Q: What does LAK with a full core hole on r²SCAN geometries give for an O atom (of a hydroxyl; neighbours Ga at 1.88 Å (which has 4 O), In at 2.14 Å (5 O); H at 1.007 Å; 1.01 Å from the defect) at interstitial H (charge +1; as a hydroxyl; nearest metals Ga at 2.4 Å, In at 2.7 Å, In at 2.7 Å, Ga at 3.0 Å and Zn at 3.3 Å) in amorphous indium gallium zinc oxide with an atomic ratio of In:Ga:Zn = 1:3:2 (remark: such values missed their lab check; a learned potential made the glass)?
A: The E_onset(with defect) − E_onset(without defect) for the same atom's O K-edge absorption is 1.88 eV and the E_centroid(with defect) − E_centroid(without defect) for the same atom's O K-edge absorption is 1.17 eV.

Task: estimate the r²SCAN with a full core hole result for an O atom (neighbours Zn at 2.00 Å (which has 4 O), Zn at 2.00 Å (3 O), Zn at 2.14 Å (4 O), In at 2.22 Å (6 O); 3.25 Å from the defect) at an O vacancy (charge 0; the missing O was bonded to 4 Zn; nearest metals Zn at 1.6 Å, Zn at 1.8 Å, Zn at 1.8 Å, Zn at 2.2 Å and Zn at 2.7 Å) in a-In-Zn-O (cation ratio In:Zn = 1:5) (remark: such values missed their lab check; a learned potential made the glass; it may ionize in a larger cell).
Answer: E_onset(with defect) − E_onset(without defect) for the same atom's O K-edge absorption -0.07 eV and E_centroid(with defect) − E_centroid(without defect) for the same atom's O K-edge absorption 0.11 eV

Task: estimate the r²SCAN with half a core hole result for an O atom (of a hydroxyl; neighbours Ga at 1.92 Å (which has 5 O), Zn at 2.09 Å (4 O), Zn at 2.13 Å (4 O); H at 0.979 Å; 0.98 Å from the defect) at interstitial H (charge +1; as a hydroxyl; nearest metals Zn at 2.4 Å, Zn at 2.4 Å, Zn at 2.4 Å, Ga at 2.4 Å and In at 2.7 Å) in amorphous InGaZnO4 of low density (5.53 g/cm³) (remark: such values missed their lab check; a learned potential made the glass).
Answer: E_onset(with defect) − E_onset(without defect) for the same atom's O K-edge absorption 2.14 eV and E_centroid(with defect) − E_centroid(without defect) for the same atom's O K-edge absorption 1.16 eV

Task: estimate the r²SCAN with a full core hole result for an O atom (neighbours Ga at 1.81 Å (which has 4 O), Ga at 1.84 Å (4 O), Zn at 2.11 Å (4 O); 3.52 Å from the defect) at an O vacancy (charge +2; the missing O was bonded to 2 Ga and 1 Zn; nearest metals Zn at 2.5 Å, Ga at 2.9 Å, Ga at 2.9 Å, Zn at 2.9 Å and Ga at 3.1 Å) in a-Ga-Zn-O (cation ratio Ga:Zn = 1:1) (remark: such values missed their lab check; a learned potential made the glass; includes a lasting rearrangement of the glass).
Answer: E_onset(with defect) − E_onset(without defect) for the same atom's O K-edge absorption -0.93 eV and E_centroid(with defect) − E_centroid(without defect) for the same atom's O K-edge absorption -0.29 eV

Q: What does LAK with a full core hole on r²SCAN geometries give for an O atom (neighbours In at 2.17 Å (which has 5 O), In at 2.20 Å (5 O), In at 2.29 Å (5 O), In at 2.45 Å (5 O); 2.4 Å from the defect) at an O vacancy (charge +2; the missing O was bonded to 3 In; nearest metals In at 2.5 Å, In at 2.6 Å, In at 2.6 Å, In at 3.4 Å and In at 3.4 Å) in a-In-Zn-O (cation ratio In:Zn = 5:1) (remark: such values missed their lab check; a learned potential made the glass)?
A: The E_onset(with defect) − E_onset(without defect) for the same atom's O K-edge absorption is 0.03 eV and the E_centroid(with defect) − E_centroid(without defect) for the same atom's O K-edge absorption is -0.25 eV.

Task: estimate the LAK with a full core hole on r²SCAN geometries result for an O atom (of a hydroxyl; neighbours Zn at 1.98 Å (which has 4 O), In at 2.10 Å (5 O); H at 0.973 Å; 0.97 Å from the defect) at interstitial H (charge +1; as a hydroxyl; nearest metals Zn at 2.4 Å, In at 2.6 Å, In at 2.7 Å, In at 2.8 Å and In at 3.4 Å) in amorphous indium gallium zinc oxide with an atomic ratio of In:Ga:Zn = 3:1:1 (remark: such values missed their lab check; a learned potential made the glass).
Answer: E_onset(with defect) − E_onset(without defect) for the same atom's O K-edge absorption 2.31 eV and E_centroid(with defect) − E_centroid(without defect) for the same atom's O K-edge absorption 0.86 eV

Task: estimate the r²SCAN with a full core hole result for an O atom (neighbours In at 2.06 Å (which has 4 O), In at 2.21 Å (6 O), In at 2.24 Å (5 O), In at 2.25 Å (6 O); 2.52 Å from the defect) at an O vacancy (charge +2; the missing O was bonded to 3 In and 1 Zn; nearest metals Zn at 2.2 Å, In at 2.4 Å, In at 2.5 Å, In at 2.6 Å and In at 3.0 Å) in amorphous indium gallium zinc oxide with an atomic ratio of In:Ga:Zn = 5:1:3 (remark: such values missed their lab check; a learned potential made the glass).
Answer: E_onset(with defect) − E_onset(without defect) for the same atom's O K-edge absorption -0.10 eV and E_centroid(with defect) − E_centroid(without defect) for the same atom's O K-edge absorption 0.19 eV

Task: estimate the r²SCAN with half a core hole result for an O atom (neighbours Zn at 1.92 Å (which has 4 O), Zn at 2.01 Å (3 O), Zn at 2.07 Å (4 O), Zn at 2.13 Å (4 O); 2.49 Å from the defect) at an O vacancy (charge 0; the missing O was bonded to 1 In and 3 Zn; nearest metals In at 1.6 Å, Zn at 1.8 Å, Zn at 2.3 Å, Zn at 2.4 Å and Ga at 3.6 Å) in amorphous indium gallium zinc oxide with an atomic ratio of In:Ga:Zn = 1:1:2 (remark: such values missed their lab check; a learned potential made the glass).
Answer: E_onset(with defect) − E_onset(without defect) for the same atom's O K-edge absorption -0.04 eV and E_centroid(with defect) − E_centroid(without defect) for the same atom's O K-edge absorption -0.41 eV